Computed values

TPSS gives Sr2ZnF6 (#139) (remark: doubtful: it includes the strain energy of another functional's geometry) a formation enthalpy of -3.30 eV per atom.
PBEsol predicts that Ba4NiTaO8 (Cmmm) has a formation enthalpy of -2.62 eV per atom.
r²SCAN+rVV10 gives Sc4AuNi2Zn (#166) a formation enthalpy of -0.53 eV per atom.
rVV10 predicts that VW3S7Te (#156) has a formation enthalpy of -0.77 eV per atom.
PBEsol predicts that Zr4NiIrGe2Si2 (#8) has a formation enthalpy of -0.98 eV per atom.
r2SCAN predicts that NbMo2SiC4 (P3m1) (P3m1 order with 10% unlike pairs) has a formation enthalpy of 0.19 eV per atom.
HSE06 gives Co2Pd2Ni3 (#8) (remark: doubtful: it includes the strain energy of another functional's geometry) a formation enthalpy of -0.16 eV per atom.
RPA@r²SCAN gives WRu2Ga (#123) a formation enthalpy of -0.20 eV per atom.
OFR2 predicts that Y2FeAl4Ge2 (I4/mmm) (remark: doubtful: it includes the strain energy of another functional's geometry) has a formation enthalpy of -0.62 eV per atom.
TPSS predicts that BaPbHgO2Br2 (#8) (remark: doubtful: it includes the strain energy of another functional's geometry) has a formation enthalpy of -1.49 eV per atom.
PBEsol gives ZrCrIr6 (#123) a formation enthalpy of -0.44 eV per atom.
OFR2 predicts that chalcopyrite AgInS2 (#122) (remark: doubtful: it includes the strain energy of another functional's geometry) has a formation enthalpy of -0.53 eV per atom.
SevenNet-0 (machine-learned potential) predicts that SnGeSi10 (#156) has a formation enthalpy of 0.05 eV per atom.
r2SCAN gives Pt3PdFe4 (#99) a formation enthalpy of -0.25 eV per atom.
SCAN predicts that K2SBr3F3 (#42) has a formation enthalpy of -1.59 eV per atom.
LDA gives CsMg3ZnPAs2 (#25) (remark: doubtful: it includes the strain energy of another functional's geometry) a formation enthalpy of -0.60 eV per atom.
HSE06 predicts that Cd2PbS3 (#164) (remark: doubtful: it includes the strain energy of another functional's geometry) has a formation enthalpy of -0.58 eV per atom.
rev-vdW-DF2 predicts that NbPd2Au (#166) (remark: doubtful: it includes the strain energy of another functional's geometry) has a formation enthalpy of -0.20 eV per atom.
r2SCAN gives HfMnO4 (#14) a formation enthalpy of -2.90 eV per atom.
SevenNet-0 (machine-learned potential) predicts that CaMgAg2Al2 (#164) (remark: doubtful: it relaxed to a cell whose proportions differ from the given one's by over 8%) has a formation enthalpy of -0.24 eV per atom.
PBEsol+D3(BJ) gives Li2PbO3 (#36) (remark: doubtful: it includes the strain energy of another functional's geometry) a formation enthalpy of -1.47 eV per atom.
PBEsol gives AgPbSeF (P4/nmm) a formation enthalpy of -1.04 eV per atom.
TM gives VNi (#123) a formation enthalpy of -0.18 eV per atom.
PBEsol gives TaMo3 (Immm) a formation enthalpy of -0.12 eV per atom.
LDA predicts that ordered Cd0.6Zn0.4S (#119) has a formation enthalpy of -0.75 eV per atom.
HSE06 gives TaRhCoZn (#216) (remark: doubtful: it includes the strain energy of another functional's geometry) a formation enthalpy of -0.51 eV per atom.
AM05 predicts that KRuBi2O6 (#146) (remark: doubtful: it includes the strain energy of another functional's geometry) has a formation enthalpy of -1.16 eV per atom.
r2SCAN gives NaBaCdSb (P-43m) a formation enthalpy of -0.53 eV per atom.
LDA predicts that Ta2Ir5Co (Amm2) (remark: doubtful: it includes the strain energy of another functional's geometry) has a formation enthalpy of -0.61 eV per atom.
rev-vdW-DF2 gives TiRuPtAl (I-4m2) (remark: doubtful: it includes the strain energy of another functional's geometry) a formation enthalpy of -0.89 eV per atom.
PBEsol gives VTe5 (Cmcm) (remark: doubtful: it includes the strain energy of another functional's geometry) a formation enthalpy of -0.08 eV per atom.
PET-OMat-S (machine-learned potential) predicts that Nb2Co (#140) has a formation enthalpy of -0.15 eV per atom.